DFT results

| compound | symmetry | system | functional | remark | result |
|---|---|---|---|---|---|
| C | Fd-3m | Au migration by the interstitial mechanism, path: the lowest for long-range travel, charge -1 | r2SCAN | this method missed its lab check | minimum eigenvalue of ΔPij = Pij(saddle) − ⟨Pij(ground state)⟩, averaged over orientations, P being the elastic dipole tensor (positive for expansion) -37.0 eV; intermediate principal value of the saddle-point elastic dipole tensor relative to the orientation-averaged ground state (positive = expansive) -16.3 eV; largest eigenvalue of ΔPij = Pij(saddle) − ⟨Pij(ground state)⟩ averaged over orientations (positive for lattice expansion) 64.1 eV |
| gaseous PH(NHtBu) | - | name: (tert-butylamido)hydridophosphorus | ωB97M-V//ωB97X-D3(BJ) | not checked against measurements | EA (adiabatic) 0.71 eV |
| amorphous indium gallium zinc oxide with an atomic ratio of In:Ga:Zn = 2:1:1 | - | O atom (bonded to 3 In and 1 Ga at 1.85 to 2.61 Å), non-defective cell, melt-quench realization 2 | r2SCAN | such values missed their lab check; a learned potential made the glass | C_Q(¹⁷O) 4.49 MHz; asymmetry parameter η of the electric field gradient tensor 0.70 |
| gaseous ReO3Me | - | - | PBE0-D3(BJ) | - | d(Re-O), centre to ligand 1.690 angstrom; d(Re-C), centre to ligand 2.067 angstrom; central Re atomic charge from intrinsic atomic orbitals 1.98 e; central-atom Re charge from Bader charge analysis 2.70 e |